Simulation summary

Within HSE06, wurtsalt N2ZnZr (carriers: electrons) is found to have a smallest vertical energy difference, up to 5 eV, between the electron band and the next band near the conduction band edge in HSE06 of 1.63 eV.
Within HSE06, Ba3O4Zn (space group #167) is found to have a smallest vertical energy difference, up to 5 eV, between the electron band and the next band near the conduction band edge in HSE06 of 0.61 eV.